| formula | theory | remark | TS Mo···O distance (bond cleavage) [Å] | absolute value of the transition-state imaginary frequency, frozen slab [cm⁻¹] | net QTAIM charge on the adsorbate in the transition state [e] | zero-point energy correction to the forward activation energy [eV] |
|---|---|---|---|---|---|---|
| elementary step MoO(OH)Cl2* + * → MoOCl2* + OH* on Mo(321) | rev-vdW-DF2 | further bonds break past the saddle | 2.51 | 190 | -1.99 | -0.03 |